DFT results

Crystal & Case & Functional & Remark & Result \\
\hline
amorphous TiO₂ film surface with an areal OH density of 4.1/nm² & reaction O-[C5H13O2Si]* + HfCl4 → O-HfCl3* + [C5H13O2Si]Cl* at a full inhibitor layer of trimethoxy(propyl)silane (bound by Si(nPr)(OMe)3 + H* → SiC5H13O2* + CH4O; 2.0 per nm²), supercell area of 1.46 nm² & r2SCAN+rVV10 & one patch of a glass that a learned potential made & q_B(reacting O, TS) from Bader charge analysis -1.26 e; q_B(reacting Si, TS) from Bader charge analysis 3.10 e; q_B(reacting Hf, TS) from Bader charge analysis 2.55 e; q_B(reacting Cl, TS) from Bader charge analysis -0.72 e \\
amorphous Al₂O₃ film surface with an areal OH density of 7.2/nm² & reaction C4H11O3Si* + H* → C4H10 + H2O3Si* at a full inhibitor layer of butyltrihydroxysilane (bound by Si(nBu)(OH)3 + OH* → SiC4H11O3* + H2O; 3.6 per nm²), supercell area of 1.11 nm² & r2SCAN+rVV10 & one patch of a glass that a learned potential made; the slab has a lower form & q_B(reacting O, TS) from Bader charge analysis -1.58 e; q_B(reacting H, TS) from Bader charge analysis 0.48 e; q_B(reacting Si, TS) from Bader charge analysis 3.27 e; q_B(reacting C, TS) from Bader charge analysis -0.66 e \\
amorphous SiO₂ film surface with an areal OH density of 4.1/nm² & reaction O-H* + HfCl4 → O-HfCl3* + HCl, supercell area of 1.45 nm² & r2SCAN+rVV10 & one patch of a glass that a learned potential made; the slab has a lower form & q_B(reacting O, TS) from Bader charge analysis -1.49 e; q_B(reacting H, TS) from Bader charge analysis 0.47 e; q_B(reacting Hf, TS) from Bader charge analysis 2.55 e; q_B(reacting Cl, TS) from Bader charge analysis -0.52 e \\
amorphous HfO₂ film surface with an areal OH density of 6.7/nm² & reaction Hf(NMe2)4 → HfC8H24N4(H)* (in which the surface's O-H bond parts, with what it took from the surface in brackets; Hf(NMe2)4 = tetrakis(dimethylamido)hafnium) at a full inhibitor layer of bis(dimethylamino)dimethylsilane (bound by SiMe2(NMe2)2 + H* → SiC4H12N* + C2H7N; 1.7 per nm²), supercell area of 1.19 nm² & r2SCAN+rVV10 & one patch of a glass that a learned potential made & q_B(reacting O, TS) from Bader charge analysis -1.32 e; q_B(reacting H, TS) from Bader charge analysis 0.56 e; q_B(reacting N, TS) from Bader charge analysis -1.23 e \\
model native oxide of Cu: Cu₂O(100), bridging OH coverage 5.6 per nm² & reaction C2H5O* + H2 → EtOH + H* at a full inhibitor layer of ethanol (bound by EtOH + OH* → C2H5O* + H2O; 5.6 per nm²), supercell area of 1.43 nm² & r2SCAN+rVV10 & - & q_B(reacting O, TS) from Bader charge analysis -1.16 e \\
hydroxylated rutile-phase SnO₂(110) bearing 4.7 terminal and 4.7 bridging OH groups per nm² & reaction O-H* + O-GaMe2* → (O)2GaMe* + CH4 (later ligand exchange; following O-H* + GaMe3 → O-GaMe2* + CH4; the grafted Ga is bonded to one O and one OH of the surface), surface supercell of 1.29 nm² & r2SCAN+rVV10 & other bonds change too; sensitive to the slab's thickness & net charge of the reacting O atom from Bader analysis of the transition state -1.22 e; net charge of the reacting H atom from Bader analysis of the transition state 0.47 e; net charge of the reacting Ga atom from Bader analysis of the transition state 1.65 e; net charge of the reacting C atom from Bader analysis of the transition state -0.53 e \\
Re(0001) with 8.6 O per nm² on its terrace & etch step *ReO2 + *O → ReO3(g) (the Re is an adatom, and takes O from the terrace), 1.05 nm² cell & r2SCAN+rVV10 & - & Bader charge of the reacting O atom in the activated complex -1.04 e \\
amorphous InGaZnO₄ film surface with an areal OH density of 6.9/nm² & reaction C4H9S* → C4H8 + S* + H* at a full inhibitor layer of butanethiol (bound by BuSH + OH* → C4H9S* + H2O; 5.2 per nm²), supercell area of 1.16 nm² & r2SCAN+rVV10 & one patch of a glass that a learned potential made; other bonds change too; the slab has a lower form & q_B(reacting O, TS) from Bader charge analysis -1.26 e; q_B(reacting S, TS) from Bader charge analysis -0.78 e; q_B(reacting H, TS) from Bader charge analysis 0.46 e \\
Mo(110) + 0.9 O nm⁻² (terrace) & etch step *MoO + *O → MoO2(g) (the Mo is an adatom, and takes O from the terrace), cell area 1.12 nm² & r2SCAN+rVV10 & other bonds change too & Bader charge of the reacting O atom in the activated complex -1.16 e \\
4H-SiC(0001) with each outermost Si atom capped by a single OH & reaction O-H* + Ru(EtCp)2 → O-Ru(EtCp)* + EtCpH (Ru(EtCp)2 = bis(ethylcyclopentadienyl)ruthenium), supercell area of 0.98 nm² & r2SCAN+rVV10 & crowded by its periodic images; on the hexagonally stacked one of this polytype's two terraces; the saddle covers only part of the step & q_B(reacting O, TS) from Bader charge analysis -1.52 e; q_B(reacting H, TS) from Bader charge analysis 0.11 e; q_B(reacting Ru, TS) from Bader charge analysis 0.80 e \\
amorphous WO3 with 4.1 OH per nm² (a model of tungsten's native oxide) & reaction O-H* + MoCl5 → O-MoCl4* + HCl at a full inhibitor layer of butylphosphonic acid (bound by BuPO3H2 + OH* → PC4H10O3* + H2O; 1.4 per nm²), less one molecule per cell,, 1.46 nm² cell & r2SCAN+rVV10 & one patch of a glass that a learned potential made & q_B(reacting O, TS) from Bader charge analysis -1.15 e; q_B(reacting H, TS) from Bader charge analysis 0.50 e; q_B(reacting Mo, TS) from Bader charge analysis 2.19 e; q_B(reacting Cl, TS) from Bader charge analysis -0.48 e \\
amorphous Si2N2O with 1.7 NH2, 3.4 OH and 3.4 NH per nm² & reaction O-H* + MoCl5 → O-MoCl4* + HCl at a full inhibitor layer of (dimethylamino)trimethylsilane (bound by SiMe3(NMe2) + H* → SiC3H9* + C2H7N; 2.5 per nm²), 1.18 nm² cell & r2SCAN+rVV10 & one patch of a glass that a learned potential made; the slab has a lower form & q_B(reacting O, TS) from Bader charge analysis -1.34 e; q_B(reacting H, TS) from Bader charge analysis 0.50 e; q_B(reacting Mo, TS) from Bader charge analysis 2.16 e; q_B(reacting Cl, TS) from Bader charge analysis -0.45 e \\